First-principles data

intermetallic Pd$_3$AuCu [C2/c, no. 15] was studied in r2SCAN, where its minimum interatomic distance equals 2.718 angstrom.
Within LDA, intermetallic Hf$_5$In$_2$ [P$\bar{1}$, no. 2] is found to have an average DOS within approximately ±0.4 eV of the Fermi level of 0.925 states/eV per atom.
Within r2SCAN, the neutral In$_{Y}$ defect (8-fold site) in intermetallic Y$_3$ScIn$_4$ [P4/mmm, no. 123] (32-atom supercell) is found to have a mean outward relaxation of the nearest neighbours around the defect of 0.002 angstrom and a max. displacement of host atoms of 0.142 angstrom.
Within TASK, the Cl$_{O}$ defect (4-fold site) in magnesium copper vanadium oxide MgCuVO$_4$ [Cmcm, no. 63] (1 out of 16) is found to have a calculated largest eigenvalue gap in the neighborhood of the Fermi level of 0.868 eV and a calculated E$_{LUMO}$ − E$_{HOMO}$ of 0.868 eV.